DFT results

| Crystal | Space group | Theory | Calculated bandgap [eV] |
|---|---|---|---|
| trigonal PtCu2 | P-3m1 | HSEsol | 0.00 |